Computed values

r²SCAN predicts that NaP in P212121 has an electron density of states mass of 0.62 m_e, an effective density of conduction states at 300 K of 1.2e+19 per cm³, a distance to the next conduction band of 0.36 eV, a hole mass of 0.87 m_e, a hole density of states mass of 1.3 m_e and an effective density of valence states at 300 K of 3.8e+19 per cm³.

r²SCAN gives Ba3Rh2IrO9 in R-3m a log moment slope with log volume of 0.08 and a hydrostatic bulk modulus of 111 GPa.